First-principles data

surface reaction Co(CH3C(O)CC(CH3)O)(acac)(ads) → Co(acac)(ads) + CH3C(O)CC(CH3)O(ads) on the Co/Si termination of CoSi2(110), acac: acetylacetonate
functional: optB88-vdW//rev-vdW-DF2
remark: this method puts whole depositions too far uphill; the surface itself rearranges
reaction energy (each species adsorbed separately): -1.91 eV

amorphous 2:1:2 indium-gallium-zinc oxide, O atom (bonded to 2 In and 2 Ga; 3.86 Å from the defect) at interstitial H (charge +1; as a hydroxyl; nearest metals Ga at 2.4 Å, Zn at 2.4 Å, Ga at 2.9 Å, Zn at 3.0 Å and In at 3.3 Å)
functional: r²SCAN
remark: such values missed their lab check; a learned potential made the glass
quadrupole coupling C_Q of ¹⁷O: 1.85 MHz
field-gradient asymmetry η: 0.29

4H-silicon carbide (space group P63mc), oxygen–magnesium defect pair (O_C–Mg_Si), 4H polytype, charge +1, spin 1/2, on the hexagonal site of C and the quasi-cubic site of Si, about C1 symmetry, nucleus: O with 3 Si at 1.91 to 1.92 Å and 1 Mg at 2.09 Å, part of the defect, 3.49 Å from the atom with the most spin
functional: r2SCAN on HSE06 geometries
quadrupole coupling eQVzz/h of ¹⁷O: 4.70 MHz
net spin on the atom (in its Voronoi cell): 0.001 electrons

P21/c monoclinic phase of ZrO2 with Ga dopants at 6.25% of cation sites and charge-neutralizing O vacancies at 1.56% of sites, +2% biaxial strain relative to the polar phase's (111) plane, lowest-energy orientation for this phase, one Zr30Ga2O63 SQS cell
functional: HSE06 on r2SCAN+rVV10 geometries
remark: not checked against measurements
highest filled level relative to the polar Pca21 film's (aligned at the anions): -0.13 eV
lowest empty level relative to the polar Pca21 film's (aligned at the anions): 0.00 eV

the transition state for diffusion of N into the Cu(100) surface, the most weakly bound atom of an adsorbed layer of 5.1 N atoms/nm² (3 per cell), with the others left on the surface, between its most stable site up to 2.15 Å deep and that 2.15 to 4.3 Å deep
functional: rev-vdW-DF2
height of N above the clean surface's top atoms: -1.98 Å
distance from N to the nearest Cu: 1.88 Å
distance from N to the nearest other N of the layer: 3.24 Å
Bader charge of N: -1.04 e

polar orthorhombic (Pca21) ZrO2 with La on 6.25% of the cation sites and compensating vacancies on 1.56% of the O sites, (111) film at 0% biaxial strain, one quasi-random Zr30La2O63 cell, uniform polarization reversal with oxygen crossing the cation planes, through Pbcm
functional: HSE06 on r2SCAN+rVV10 geometries
remark: not checked against measurements
switching barrier: 152.5 meV per formula unit

amorphous In-Zn oxide (In:Zn = 2:1), O atom (bonded to 3 In and 1 Zn; 3.07 Å from the defect) at an O vacancy holding one H (charge +1; as H on metal; the missing O was bonded to 1 In and 2 Zn; nearest metals Zn at 1.9 Å, In at 1.9 Å, Zn at 2.4 Å, In at 3.4 Å and In at 3.5 Å)
functional: HSE06 on r2SCAN geometries
remark: such values missed their lab check; a learned potential made the glass
quadrupole coupling C_Q of ¹⁷O: 3.48 MHz

amorphous InGaZnO4 with 6.9 OH per nm², band of the rock of CH3 bonded to N (mixed with the antisymmetric N-C stretch of CH3 bonded to N; the 4th highest in wavenumber of 4 such; one mode per cell) at the reacting site before the step O-H* + O-SiMe2(NMe2)* → (O)2SiMe2* + HNMe2 (earlier: SiMe2(NMe2)2 binds at O-H and loses NMe2 as HNMe2), 1.2 nm² cell
functional: PBEsol
remark: not checked against measurements; one small patch, and a learned potential made the glass
infrared intensity (per cell, field normal to the surface): 1.9 km/mol